Computed values

Crystal  Symmetry  System  Theory  Result
ScAuCu  #63  with the lattice vectors of ScNiCu  LDA (VWN)  D(E) averaged from about 0.2 eV below to about 0.2 eV above E$_{F}$ 0.494 states/eV per atom
GaAl$_{2}$N$_{3}$  #119  1.5 GPa  GGA-PBEsol  mean atomic volume 11 Å³ per atom
ZrGaAl$_{2}$  #139  -  LDA  elastic Debye temperature θ$_{D}$ 519.9 K
Sr$_{3}$Ti$_{2}$HfO$_{9}$  #164  -  HSE  mean atomic volume 13 Å³ per atom